Simulation summary

## Hg$_2$Y$_3$ (P4/mbm)
r2SCAN results
cell volume per atom: 27 Å³ per atom

## ordered Mg$_{1.5}$Zn$_{1.5}$N$_2$ (Pa$\bar{3}$)
HSE06 results
cell volume per atom: 12 Å³ per atom

## Li$_4$MgNi$_3$O$_8$ (R$\bar{3}$m)
r2SCAN results
cell volume per atom: 8 Å³ per atom

## CuLuSe$_2$ (P3m1)
r2SCAN+D4 results
cell volume per atom: 22 Å³ per atom